DFT results

B3LYP-D4/C-PCM gives the third transition state for Si–Ge bond cleavage in SiH2(GeH3)-GeH3 (SiGe cluster model) by HF in water (4 further explicit waters, etchant at 1 mol/L, associative path; at this point: H transfer) a Si–Ge distance to the leaving group of 3.566 Å and an imaginary frequency (absolute value) of 852 1/cm.